Computed values

H2LiN (C2, No. 5), point defect O_N, 1 in 8 by DFT-PBEsol (remark: doubtful: the moment doesn't fit the electron count, so bands are partly filled on this k-mesh) → net spin magnetization integrated over the cell 0.624 μB, maximum local spin moment 0.048 μB
Pd6SeTe5 (R32, No. 155) by DFT-r2SCAN (remark: doubtful: it includes the strain energy of another functional's geometry) → formation enthalpy -0.33 eV/atom
CIn2S (R3m, No. 160) by PET-OMat-S (machine-learned potential) → B0 62 GPa
Sn3SiS8 (C2/m) by MACE-MPA-0+D3(BJ) (machine-learned potential) → minimum optical phonon frequency ω_min at the Γ point (imaginary modes negative) 66.92 cm-1
Ge2Si2C (Cm), Al substituting for Ge (next to 4 Ge), 1 in 12 by DFT-PBEsol → DOS within ~0.4 eV of EF 0.186 states/eV per atom
SrMg2CS (P3m1), neutral S vacancy, 30-atom cell, from the pure elements by PBE+D3(BJ) (remark: doubtful: it includes the strain energy of another functional's geometry) → formation energy E_f 4.42 eV
trigonal antimony triiodide, 2D sheet, 2 layers by DFT-HSE06 → ionization potential (IP) 6.49 eV
CoCrFeZn (F-43m, No. 216), (110) slab, 8.2 Å film by DFT (LDA) (remark: doubtful: it includes the strain energy of another functional's geometry) → surface energy 2.34 J/m²